Task: estimate the r2SCAN result for K migration by the vacancy mechanism in Nb4N3 (I4/mmm) (on Nb's site, paired with a vacancy of Nb).
Answer: Bader charge of K (in the lowest state) 0.63 e, magnetic moment of K (in the lowest state) 0 μB, relaxation volume (in the lowest state) 2.3 Å³, shortest K-N distance (in the lowest state) 2.54 Å and shortest K-Nb distance (in the lowest state) 2.91 Å